Calculated properties

1. GeSi2As4 [I-42m]: DFT-r2SCAN dE_g/dP -55.6 meV/GPa, theoretical band-gap deformation potential dE_g/d ln V 3.22 eV, theoretical direct band gap deformation potential ∂Eg,dir/∂ln V 2.36 eV, bulk modulus B 57.8 GPa
2. magnesium scandium molybdenum oxide (Mg2ScMoO6) [P1]: r²SCAN+U dE_g/dP -4.5 meV/GPa, theoretical band-gap deformation potential dE_g/d ln V 0.76 eV, theoretical direct band gap deformation potential ∂Eg,dir/∂ln V 0.45 eV, logarithmic volume derivative of the magnetic moment 0.26, bulk modulus B 169 GPa
3. magnesium hafnium molybdenum oxide (MgHfMoO6) [P42nm]: DFT-r2SCAN dE_g/dP 13.3 meV/GPa, theoretical band-gap deformation potential dE_g/d ln V -2.39 eV, theoretical direct band gap deformation potential ∂Eg,dir/∂ln V -2.71 eV, bulk modulus B 180 GPa
4. cesium manganese oxide (Cs3MnO4) [Imm2]: r²SCAN+U dE_g/dP -6.4 meV/GPa, theoretical band-gap deformation potential dE_g/d ln V 0.17 eV, theoretical direct band gap deformation potential ∂Eg,dir/∂ln V 0.00 eV, logarithmic volume derivative of the magnetic moment 0.08, bulk modulus B 26.1 GPa
5. Ta2CrO5N [Pmn21]: r²SCAN+U dE_g/dP -4.2 meV/GPa, theoretical band-gap deformation potential dE_g/d ln V 1.00 eV, theoretical direct band gap deformation potential ∂Eg,dir/∂ln V 0.55 eV, logarithmic volume derivative of the magnetic moment 0.25, bulk modulus B 237 GPa
6. C12H10Cd2N16 [P-1]: r²SCAN+rVV10 dE_g/dP 4.3 meV/GPa, theoretical band-gap deformation potential dE_g/d ln V -0.07 eV, theoretical direct band gap deformation potential ∂Eg,dir/∂ln V 0.32 eV, bulk modulus B 17.1 GPa
7. MnN2F2 [C2/m]: r²SCAN+rVV10 dE_g/dP 62.6 meV/GPa, theoretical band-gap deformation potential dE_g/d ln V -1.14 eV, theoretical direct band gap deformation potential ∂Eg,dir/∂ln V -1.25 eV, logarithmic volume derivative of the magnetic moment 0.00, bulk modulus B 18.2 GPa
8. MoPr2B2O9 [P-1]: DFT-r2SCAN (remark: 4f levels left out) dE_g/dP -55.3 meV/GPa, theoretical band-gap deformation potential dE_g/d ln V 4.65 eV, bulk modulus B 84.0 GPa
9. lithium manganese tin selenide (Li4MnSn2Se7) [Cc]: r²SCAN+rVV10 dE_g/dP 36.8 meV/GPa, theoretical band-gap deformation potential dE_g/d ln V -1.22 eV, theoretical direct band gap deformation potential ∂Eg,dir/∂ln V -1.22 eV, logarithmic volume derivative of the magnetic moment 0.03, bulk modulus B 33.1 GPa
10. C15H11AgCl3N5O3 [P-1]: r²SCAN+rVV10 dE_g/dP -15.5 meV/GPa, theoretical band-gap deformation potential dE_g/d ln V 0.25 eV, theoretical direct band gap deformation potential ∂Eg,dir/∂ln V 0.22 eV, bulk modulus B 15.9 GPa
11. La2BaTeO7 [P21/c]: DFT-r2SCAN dE_g/dP 32.3 meV/GPa, theoretical band-gap deformation potential dE_g/d ln V -2.93 eV, theoretical direct band gap deformation potential ∂Eg,dir/∂ln V -3.29 eV, bulk modulus B 90.8 GPa
12. ErN3O9 [P21/c]: r²SCAN+rVV10 (remark: 4f levels left out) dE_g/dP 4.2 meV/GPa, theoretical band-gap deformation potential dE_g/d ln V -0.11 eV, theoretical direct band gap deformation potential ∂Eg,dir/∂ln V -0.11 eV, bulk modulus B 26.4 GPa
13. YScTeO6 [P-31c]: DFT-r2SCAN dE_g/dP 28.3 meV/GPa, theoretical band-gap deformation potential dE_g/d ln V -4.08 eV, theoretical direct band gap deformation potential ∂Eg,dir/∂ln V -4.08 eV, bulk modulus B 144 GPa
14. K2NaCoN6O12 [Fm-3]: r²SCAN+U dE_g/dP -4.3 meV/GPa, theoretical band-gap deformation potential dE_g/d ln V 0.13 eV, theoretical direct band gap deformation potential ∂Eg,dir/∂ln V 0.07 eV, bulk modulus B 31.3 GPa
15. ScCuCaTe2Se [Cmcm]: DFT-r2SCAN dE_g/dP -41.4 meV/GPa, theoretical band-gap deformation potential dE_g/d ln V 2.17 eV, theoretical direct band gap deformation potential ∂Eg,dir/∂ln V 1.64 eV, bulk modulus B 52.3 GPa
16. FeSeO4F [P-1]: r²SCAN+U dE_g/dP 5.8 meV/GPa, theoretical band-gap deformation potential dE_g/d ln V -0.28 eV, theoretical direct band gap deformation potential ∂Eg,dir/∂ln V -0.28 eV, logarithmic volume derivative of the magnetic moment 0.00, bulk modulus B 48.0 GPa
17. Ba2Sr2BiSbO [I4mm]: r²SCAN+rVV10 dE_g/dP -53.9 meV/GPa, theoretical band-gap deformation potential dE_g/d ln V 2.18 eV, theoretical direct band gap deformation potential ∂Eg,dir/∂ln V 2.18 eV, bulk modulus B 40.4 GPa
18. Li6NBr3 [P21/c]: DFT-r2SCAN dE_g/dP 101 meV/GPa, theoretical band-gap deformation potential dE_g/d ln V -2.52 eV, theoretical direct band gap deformation potential ∂Eg,dir/∂ln V -2.52 eV, bulk modulus B 25.1 GPa
19. C24H28B2CaN16O2 [P-1]: r²SCAN+rVV10 dE_g/dP -147 meV/GPa, theoretical band-gap deformation potential dE_g/d ln V 1.90 eV, theoretical direct band gap deformation potential ∂Eg,dir/∂ln V 1.37 eV, bulk modulus B 12.9 GPa
20. wurtz-stannite HgCu2SiS4: DFT-r2SCAN dE_g/dP 45.3 meV/GPa, theoretical band-gap deformation potential dE_g/d ln V -3.59 eV, theoretical direct band gap deformation potential ∂Eg,dir/∂ln V -3.59 eV, bulk modulus B 79.3 GPa
21. Li2PtO6H6 [P-3]: r²SCAN+rVV10 dE_g/dP 0.5 meV/GPa, theoretical band-gap deformation potential dE_g/d ln V -0.02 eV, theoretical direct band gap deformation potential ∂Eg,dir/∂ln V -0.05 eV, bulk modulus B 50.8 GPa
22. Mg3WO6 [P21/c]: DFT-r2SCAN dE_g/dP 11.5 meV/GPa, theoretical band-gap deformation potential dE_g/d ln V -1.76 eV, theoretical direct band gap deformation potential ∂Eg,dir/∂ln V -1.08 eV, bulk modulus B 153 GPa
23. SmSF [P4/nmm]: DFT-r2SCAN (remark: 4f levels left out) dE_g/dP -22.3 meV/GPa, theoretical band-gap deformation potential dE_g/d ln V 2.49 eV, theoretical direct band gap deformation potential ∂Eg,dir/∂ln V 2.49 eV, bulk modulus B 112 GPa
24. AuRhF5 [C2/c]: DFT-r2SCAN dE_g/dP 18.6 meV/GPa, theoretical band-gap deformation potential dE_g/d ln V -0.61 eV, theoretical direct band gap deformation potential ∂Eg,dir/∂ln V -0.89 eV, logarithmic volume derivative of the magnetic moment -0.07, bulk modulus B 32.9 GPa